DFT results

formula, system, theory, remark, result
NH₂/NH-terminated β-Si₃N₄(0001) with 6.0 NH₂ nm⁻² and 6.0 NH nm⁻², "surface N atom (bonded to 3 H and Si; donating an H bond to I, donating an H bond to N; level with the adsorbate-free surface's top heavy atom) beside reacted HI (split into I (with no bond to the surface) and H (on N)), at a coverage of 0.67/nm²", PBEsol ΔSCF on r²SCAN+rVV10 geometries, "its lab check passed, but had no case like this; other products may be lower", "N 1s BE (vs. E_vac of the adsorbate-free surface, one-point calibration to experiment) 403.89 eV; ΔBE(N 1s) vs. the substrate peak 3.34 eV"
amorphous SiO₂ surface at a coverage of 4.1 OH per nm², "N atom (in a molecule with no bond to the surface; bonded to 2 H and N; accepting 2 H bonds from O; one of 2 alike) of intact adsorbed N2H4, at a coverage of 0.69/nm²", PBEsol ΔSCF on r²SCAN+rVV10 geometries, "its lab check passed, but had no case like this; one small patch, and a learned potential made the glass; the surface is metastable, as it has a lower form", "N 1s BE (vs. E_vac of the adsorbate-free surface, one-point calibration to experiment) 407.03 eV"